Simulation summary

1. KGaGeBrCl5 in P1: DFT-PBEsol Debye temperature from elastic constants 156.5 K
2. Ag1 Cu2 Sn4 in No. 166: DFT-HSE06 atomic volume 22 A^3/atom
3. AgGa3As2Te2 in P-4m2, on the lattice of AgAl3As2Te2: B3PW91 calculated minimum direct band gap 0.942 eV
4. Co1 Fe1 Hf1 Mn2 Si4 Zr1 in No. 3: DFT-PBEsol E_form -0.7 eV atom⁻¹